Calculated properties

Crystal  Symmetry  Case  Theory  Remark  Result
magnesium sulphate (MgSO4)  I4_1/amd  (110) surface plane, 7.0 Å film  r2SCAN  -  surface energy 0.55 J/m²
Co-Zn-Al compound Co2ZnAl3  P4/mmm  (101) surface plane, 8.2 Å film  PBEsol  -  density of states within about 0.2 eV of the Fermi level 0.603 states/eV per atom; spin polarisation near the Fermi level -1.75 %; largest spin moment on one atom 0.606 μB
Sr-Zn-Ga compound SrZnGa  P6_3/mmc  Ni_Zn center, 1 in 8  PBEsol  doubtful: the k-mesh, or the interpolation on it, may be too coarse  lattice constant a 4.484 Å; lattice constant c 8.145 Å
barium tantalum niobium oxide Ba2TaNbO6  Fm-3m  -  r2SCAN  -  lattice constant a 8.199 Å; density 7.766 g/cm³; mean distance to the nearest neighbour 2.209 Å; mean distance from Ba to its 12 nearest neighbours 2.899 Å
GeO4Si  P-42_1m  (001) surface plane, 11.2 Å film  PBEsol  -  surface energy 2.58 J/m²
Bi3S3SbTe3  Cm  V_S⁰ center (next to 3 Sb), 30-atom cell  HSE06+D3(BJ)  doubtful  theoretical widest gap near the Fermi level 0.461 eV
Sc-Zr-Ru-Co compound ScZrRuCo  F-43m  (110) surface plane, 8.9 Å film  BEEF-vdW  doubtful: it includes the strain energy of another functional's geometry  surface energy 1.97 J/m²
rocksaline MgMoN2  -  Hf_Mo center, 25% Hf  HSE06  -  theoretical gap between filled and empty levels 0.065 eV